HSE06 gives Ga₁₀N₈AsP in C222 a calculated VBM–CBM gap of 0.0 eV.
LDA predicts that orthorhombic URe₂ has a calculated VBM–CBM gap of 0.0 eV.
rev-vdW-DF2 gives Pd2Cu3In3 in P-62m a calculated VBM–CBM gap of 0.0 eV.
HSE06 predicts that AgPS in Pnma (pressure: 0.5 GPa) has a calculated VBM–CBM gap of 0.9 eV.